- (1 0 0)-oriented InPtMg surface in I4mm, tetragonal, 5.2 Å film: r2SCAN average distance from each atom to its closest neighbor 2.710 angstrom, height difference between the highest and lowest nuclei in the film 3.980 angstrom, shortest interatomic contact 2.667 angstrom
- (10-10)-oriented AgSc6Te2 surface in P-62m, hexagonal, 20.2 Å film: r2SCAN average distance from each atom to its closest neighbor 2.896 angstrom, height difference between the highest and lowest nuclei in the film 18.31 angstrom, shortest interatomic contact 2.751 angstrom
- (0 1 0)-oriented SbAlTe3 surface in P21/m, monoclinic, 4.0 Å film: r2SCAN average distance from each atom to its closest neighbor 2.642 angstrom, height difference between the highest and lowest nuclei in the film 3.057 angstrom, shortest interatomic contact 2.539 angstrom
- Y2PbTe4 in C2/m, (001) surface, 6.8 Å film: PBEsol average distance from each atom to its closest neighbor 2.963 angstrom, height difference between the highest and lowest nuclei in the film 4.774 angstrom, shortest interatomic contact 2.904 angstrom
- (1 0 0)-oriented Ni4CaGe6 surface in I-42m, tetragonal, 9.4 Å film: r2SCAN average distance from each atom to its closest neighbor 2.374 angstrom, height difference between the highest and lowest nuclei in the film 8.654 angstrom, shortest interatomic contact 2.277 angstrom
- GaTaO4 in C2/m, (100) surface, 12.0 Å film: HSE06 average distance from each atom to its closest neighbor 1.877 angstrom, height difference between the highest and lowest nuclei in the film 11.92 angstrom, shortest interatomic contact 1.747 angstrom
- (0 0 1)-oriented MoTi5 surface in P-1, triclinic, 13.2 Å film: r2SCAN average distance from each atom to its closest neighbor 2.606 angstrom, height difference between the highest and lowest nuclei in the film 10.85 angstrom, shortest interatomic contact 2.530 angstrom
- (1 0 0)-oriented CrP2 surface in C2/m, monoclinic, 3.5 Å film: r2SCAN average distance from each atom to its closest neighbor 2.273 angstrom, height difference between the highest and lowest nuclei in the film 1.812 angstrom, shortest interatomic contact 2.264 angstrom
- (0 1 0)-oriented SnPdS surface in Pca21, orthorhombic, 12.2 Å film: PBEsol average distance from each atom to its closest neighbor 2.435 angstrom, height difference between the highest and lowest nuclei in the film 9.954 angstrom, shortest interatomic contact 2.328 angstrom
- (0 0 1)-oriented GaRh6Sc5 surface in Immm, orthorhombic, 13.3 Å film: r2SCAN average distance from each atom to its closest neighbor 2.658 angstrom, height difference between the highest and lowest nuclei in the film 11.44 angstrom, shortest interatomic contact 2.574 angstrom
- (0 0 1)-oriented Y2OS2 surface in P21/c, monoclinic, 6.7 Å film: HSE06 average distance from each atom to its closest neighbor 2.358 angstrom, height difference between the highest and lowest nuclei in the film 6.215 angstrom, shortest interatomic contact 2.126 angstrom
- (1 0 0)-oriented Ga2Ag3Sc2 surface in Cmmm, orthorhombic, 10.3 Å film: r2SCAN average distance from each atom to its closest neighbor 2.715 angstrom, height difference between the highest and lowest nuclei in the film 8.722 angstrom, shortest interatomic contact 2.508 angstrom
- (1 0 0)-oriented ordered Mg0.6Zn0.4 surface in Immm, orthorhombic, 8.8 Å film: r2SCAN average distance from each atom to its closest neighbor 2.677 angstrom, height difference between the highest and lowest nuclei in the film 6.904 angstrom, shortest interatomic contact 2.505 angstrom
- (0 0 1)-oriented Cu6Au5Pt surface in Immm, orthorhombic, 17.7 Å film: r2SCAN average distance from each atom to its closest neighbor 2.653 angstrom, height difference between the highest and lowest nuclei in the film 15.99 angstrom, shortest interatomic contact 2.596 angstrom
- (11-20)-oriented Al2TbGe2 surface in P-3m1, trigonal, 4.2 Å film: PBEsol average distance from each atom to its closest neighbor 2.606 angstrom, height difference between the highest and lowest nuclei in the film 2.550 angstrom, shortest interatomic contact 2.527 angstrom
- (0 1 0)-oriented InBNP surface in Cm, monoclinic, 7.5 Å film: r2SCAN average distance from each atom to its closest neighbor 1.745 angstrom, height difference between the highest and lowest nuclei in the film 7.240 angstrom, shortest interatomic contact 1.316 angstrom
- (1 0 0)-oriented ordered ZnS0.6Se0.4 surface in Imm2, orthorhombic, 3.9 Å film: r2SCAN average distance from each atom to its closest neighbor 2.276 angstrom, height difference between the highest and lowest nuclei in the film 2.753 angstrom, shortest interatomic contact 2.246 angstrom
- (1 0 0)-oriented Al5Mn2Sc surface in I4/mmm, tetragonal, 5.9 Å film: r2SCAN average distance from each atom to its closest neighbor 2.691 angstrom, height difference between the highest and lowest nuclei in the film 4.204 angstrom, shortest interatomic contact 2.588 angstrom
- (0 0 1)-oriented RuMgO4 surface in P2/c, monoclinic, 5.0 Å film: r2SCAN average distance from each atom to its closest neighbor 1.811 angstrom, height difference between the highest and lowest nuclei in the film 4.210 angstrom, shortest interatomic contact 1.736 angstrom
- MgLa2Zn in Fm-3m, (110) surface, 5.4 Å film: r2SCAN average distance from each atom to its closest neighbor 3.100 angstrom, height difference between the highest and lowest nuclei in the film 2.883 angstrom, shortest interatomic contact 3.011 angstrom
- (1 1 0)-oriented TaTlF6 surface in Fm-3m, cubic, 10.0 Å film: HSE06 average distance from each atom to its closest neighbor 2.011 angstrom, height difference between the highest and lowest nuclei in the film 9.220 angstrom, shortest interatomic contact 1.873 angstrom
- (0 1 0)-oriented Sr2SbSnP surface in P21/m, monoclinic, 4.4 Å film: HSE06 average distance from each atom to its closest neighbor 2.708 angstrom, height difference between the highest and lowest nuclei in the film 3.351 angstrom, shortest interatomic contact 2.445 angstrom
- (1 1 0)-oriented Ti2CoSe4 surface in C2/m, monoclinic, 10.0 Å film: PBEsol average distance from each atom to its closest neighbor 2.397 angstrom, height difference between the highest and lowest nuclei in the film 9.346 angstrom, shortest interatomic contact 2.323 angstrom
- (1 0 0)-oriented Nb3Si2 surface in P4/mbm, tetragonal, 16.8 Å film: r2SCAN average distance from each atom to its closest neighbor 2.534 angstrom, height difference between the highest and lowest nuclei in the film 15.29 angstrom, shortest interatomic contact 2.420 angstrom
- Re2CoO8 in P-3m1, trigonal, free-standing 2D crystal, 1 layer: r2SCAN+rVV10 average distance from each atom to its closest neighbor 1.758 angstrom, thickness t measured between outermost atomic centres 6.886 angstrom, length of lattice vector a 5.691 angstrom
- (0 1 0)-oriented AlAu2 surface in Cmc21, orthorhombic, 8.9 Å film: r2SCAN average distance from each atom to its closest neighbor 2.581 angstrom, height difference between the highest and lowest nuclei in the film 7.202 angstrom, shortest interatomic contact 2.561 angstrom
- (1 1 0)-oriented Y8C4Bi surface in C2/m, monoclinic, 10.4 Å film: r2SCAN average distance from each atom to its closest neighbor 2.412 angstrom, height difference between the highest and lowest nuclei in the film 9.668 angstrom, shortest interatomic contact 2.200 angstrom
- (1 0 0)-oriented Ga2ZnPt2 surface in P4/mbm, tetragonal, 13.9 Å film: r2SCAN average distance from each atom to its closest neighbor 2.537 angstrom, height difference between the highest and lowest nuclei in the film 12.72 angstrom, shortest interatomic contact 2.491 angstrom
- SnWS2Se2 in Cm, monoclinic, free-standing 2D crystal, 1 layer: r2SCAN+rVV10 average distance from each atom to its closest neighbor 2.485 angstrom, thickness t measured between outermost atomic centres 3.216 angstrom, length of lattice vector a 3.371 angstrom, length of lattice vector b 6.463 angstrom
- (1 0 1)-oriented PtTl2Cl4Br2 surface in I4/mmm, tetragonal, 5.7 Å film: HSE06 average distance from each atom to its closest neighbor 2.559 angstrom, height difference between the highest and lowest nuclei in the film 3.011 angstrom, shortest interatomic contact 2.323 angstrom
- (0001)-oriented Ag3Rh2Mg4 surface in P-3m1, trigonal, 8.4 Å film: r2SCAN average distance from each atom to its closest neighbor 2.687 angstrom, height difference between the highest and lowest nuclei in the film 7.072 angstrom, shortest interatomic contact 2.666 angstrom
- Y2Sc2Ge2N in I4/mmm, (100) surface, 10.6 Å film: r2SCAN average distance from each atom to its closest neighbor 2.467 angstrom, height difference between the highest and lowest nuclei in the film 8.931 angstrom, shortest interatomic contact 2.149 angstrom